{"formula": "BiGeMgP", "sg": "R3m, no. 160", "case": "+1.6% uniaxial strain along [1-100]", "xc": "DFT (PBE)", "remark": "doubtful: the k-mesh, or the interpolation on it, may be too coarse", "lattice constant c [Å]": 27.92, "mean transverse strain [%]": -0.173}
{"formula": "ordered LiTa0.5Nb0.5O3", "sg": "R3, no. 146", "case": "+1.6% uniaxial strain along [11-20]", "xc": "DFT (PBEsol)", "lattice constant c [Å]": 13.74, "density [g/cm³]": 6.005, "mean distance to the nearest neighbour [Å]": 1.934, "shortest distance from Li to its first shell of neighbours [Å]": 2.046, "longest distance from Li to its first shell of neighbours [Å]": 2.310, "mean transverse strain [%]": -0.319}
{"formula": "Ba2O6PbSn", "sg": "P4/mmm, no. 123", "case": "-0.75% uniaxial strain along [100]", "xc": "DFT (PBEsol)", "lattice constant c [Å]": 4.219, "density [g/cm³]": 7.761, "mean distance to the nearest neighbour [Å]": 2.249, "shortest distance from O to its first shell of neighbours [Å]": 2.050, "longest distance from O to its first shell of neighbours [Å]": 2.152, "mean transverse strain [%]": 0.187}
{"formula": "KLaO6Zr2", "sg": "I-42m, no. 121", "case": "+3% biaxial strain in the (100) plane", "xc": "DFT (PBEsol)", "lattice constant c [Å]": 8.642, "density [g/cm³]": 5.367, "mean distance to the nearest neighbour [Å]": 2.208, "shortest distance from O to its first shell of neighbours [Å]": 2.088, "longest distance from O to its first shell of neighbours [Å]": 2.182, "strain normal to the (100) plane [%]": -2.704}
{"formula": "CoCuPt2", "sg": "R3m, no. 160", "xc": "DFT (PBEsol)", "remark": "doubtful", "lattice constant c [Å]": 25.69}
{"formula": "AuMn", "sg": "C2/m, no. 12", "case": "-1% biaxial strain in the (100) plane", "xc": "DFT (PBEsol)", "remark": "doubtful: a label or description may not fit the structure that was computed", "lattice constant c [Å]": 4.629, "strain normal to the (100) plane [%]": 0.915}
{"formula": "ordered KTa0.5Nb0.5O3", "sg": "P4mm, no. 99", "case": "+0.75% uniaxial strain along [100]", "xc": "DFT (PBE)", "lattice constant c [Å]": 8.190, "density [g/cm³]": 5.608, "mean distance to the nearest neighbour [Å]": 2.124, "shortest distance from O to its first shell of neighbours [Å]": 1.882, "longest distance from O to its first shell of neighbours [Å]": 2.025, "mean transverse strain [%]": -0.227}
{"formula": "CHf4N2", "sg": "I-4m2, no. 119", "case": "-1.6% biaxial strain in the (100) plane", "xc": "DFT (PBEsol)", "lattice constant c [Å]": 8.960, "density [g/cm³]": 13.75, "mean distance to the nearest neighbour [Å]": 2.193, "shortest distance from N to its first shell of neighbours [Å]": 2.149, "longest distance from N to its first shell of neighbours [Å]": 2.289, "strain normal to the (100) plane [%]": 1.373}
{"formula": "InGa2As3", "sg": "P3m1", "case": "-0.8% biaxial strain in the (10-10) plane", "xc": "DFT (PBEsol)", "lattice constant c [Å]": 10.01, "density [g/cm³]": 5.460, "mean distance to the nearest neighbour [Å]": 2.467, "shortest distance from As to its first shell of neighbours [Å]": 2.432, "longest distance from As to its first shell of neighbours [Å]": 2.615, "strain normal to the (10-10) plane [%]": 0.592}
{"formula": "Bi2GaTl", "sg": "P4/mmm, no. 123", "case": "-0.8% uniaxial strain along [100]", "xc": "DFT (PBEsol)", "lattice constant c [Å]": 4.978, "density [g/cm³]": 10.34, "mean distance to the nearest neighbour [Å]": 3.342, "shortest distance from Bi to its first shell of neighbours [Å]": 3.342, "longest distance from Bi to its first shell of neighbours [Å]": 3.449, "mean transverse strain [%]": 0.422}
{"formula": "AsIn3P2", "sg": "I-4m2, no. 119", "case": "-1.6% biaxial strain in the (100) plane", "xc": "r2SCAN meta-GGA", "lattice constant c [Å]": 17.61, "density [g/cm³]": 5.104, "mean distance to the nearest neighbour [Å]": 2.555, "shortest distance from As to its first shell of neighbours [Å]": 2.600, "longest distance from As to its first shell of neighbours [Å]": 2.613, "strain normal to the (100) plane [%]": 1.168}
{"formula": "Al2CTe", "sg": "R3m, no. 160", "case": "-2% uniaxial strain along [1-100]", "xc": "DFT (PBEsol)", "lattice constant c [Å]": 20.08, "density [g/cm³]": 4.293, "mean distance to the nearest neighbour [Å]": 2.133, "shortest distance from Al to its first shell of neighbours [Å]": 1.934, "longest distance from Al to its first shell of neighbours [Å]": 2.101, "mean transverse strain [%]": 0.404}
{"formula": "ordered Hf0.8Zr0.2N", "sg": "R-3m, no. 166", "case": "+0.5% uniaxial strain along [11-20]", "xc": "DFT (PBEsol)", "lattice constant c [Å]": 39.05, "density [g/cm³]": 12.70, "mean distance to the nearest neighbour [Å]": 2.240, "shortest distance from Hf to its first shell of neighbours [Å]": 2.220, "longest distance from Hf to its first shell of neighbours [Å]": 2.256, "mean transverse strain [%]": -0.151}
{"formula": "Cl6PRbSn2", "sg": "P4/mmm, no. 123", "case": "-1.2% biaxial strain in the (100) plane", "xc": "DFT (PBEsol)", "lattice constant c [Å]": 10.66, "density [g/cm³]": 3.179, "mean distance to the nearest neighbour [Å]": 2.849, "shortest distance from P to its first shell of neighbours [Å]": 3.726, "longest distance from P to its first shell of neighbours [Å]": 3.971, "strain normal to the (100) plane [%]": 0.371}
{"formula": "NbO5V", "sg": "Cm, no. 8", "xc": "DFT (PBEsol)", "remark": "doubtful", "lattice constant c [Å]": 4.011, "shortest distance from V to its first shell of neighbours [Å]": 1.590}
{"formula": "La3O6Sc", "sg": "R-3, no. 148", "case": "-1.5% biaxial strain in the (11-20) plane", "xc": "DFT (PBE)", "lattice constant c [Å]": 11.34, "density [g/cm³]": 5.623, "mean distance to the nearest neighbour [Å]": 2.220, "shortest distance from La to its first shell of neighbours [Å]": 2.361, "longest distance from La to its first shell of neighbours [Å]": 2.510, "strain normal to the (11-20) plane [%]": 1.406}